Simulation summary

Formula; System; Method; Remark; Franck–Condon shift d_FC in charge state +2, from the geometry of charge state +1 [eV]; Huang–Rhys S of the final charge state +2 after a vertical transition at the geometry of charge state +1; ħω_eff, charge state q = +2, along the +2/+1 configuration coordinate [meV]; Franck–Condon shift d_FC in charge state +1, from the geometry of charge state +2 [eV]; Huang–Rhys S of the final charge state +1 after a vertical transition at the geometry of charge state +2; ħω_eff, charge state q = +1, along the +2/+1 configuration coordinate [meV]
monoclinic HfO2; carbon-hydrogen pair (C(O)–H(i)), O site with 3 Hf ligands, mean bond length 2.08 Å, net spin moment 1 μB when the charge is +2 and 0 μB when it is +1; hybrid DFT (HSE06); "it has rearranged away from the named sites; one charge is never the lowest (negative U); such values missed their lab check"; 1.16; 27; 37; 1.12; 27; 35